PBE0-D3(BJ) predicts that gaseous [YBr3]2 has a r_min(Y–Br), centre to ligand of 2.569 Å, a maximum centre–ligand Y–Br bond distance of 2.778 Å, an IAO atomic charge at the Y center of 1.06 e, a net atomic charge of the central yttrium atom by Bader partitioning of 2.05 e and a d(M···M), M = central atom of 4.007 Å.